A substitutional carbon impurity in diamond cubic elemental silicon in Fd-3m (charge state 0) was studied in r2SCAN (remark: such values missed their lab check; one k-point can split like atoms by about 0.3 eV; the frozen core may make Si's shifts 10 to 20% too large), where its initial-state Si 2p binding-energy shift from the perfect crystal (mean over 4 atoms 2.0 Å from the defect's centre) equals 0.63 eV, its initial-state Si 2p binding-energy shift from the perfect crystal (mean over 11 atoms 3.7 Å from the defect's centre) equals 0.04 eV and its initial-state Si 2p binding-energy shift from the perfect crystal (mean over 4 atoms 4.5 Å from the defect's centre) equals -0.05 eV.